Simulation summary

[HISS] Si dangling-bond centre with three Si neighbours near the interface of SiO2 and Si0.75Ge0.25(001) strained to Si, 0.8 Å into the Si0.75Ge0.25 from interface 2, total charge +1, reaction: Si-F → bare Si + F in a nearby bond (remark: one path at one site in one model; not checked against measurements): E_TS (ref. neutral passivated site + h⁺ at the Si0.75Ge0.25 VBM) = 2.95 eV